DFT results

| Crystal | Space group | Method | Remark | Relative energy vs. the P63mc polymorph [meV/atom] |
|---|---|---|---|---|
| rock-salt SiC | Fm-3m | DFT (PBE) | doubtful: it includes the strain energy of another functional's geometry | 738.8 |